Simulation summary

crystal & system & functional & electronic density of states near the Fermi level (within about 0.2 eV) [states/eV per atom] & spin polarization ratio near the Fermi energy [%] & highest spin moment of any atom [μB] \\
\hline
NiFe & (001) film, about 9 Å thick ({110} on the underlying cubic axes), with Ru for the outermost Fe & r2SCAN & 0.898 & -65.80 & 3.067 \\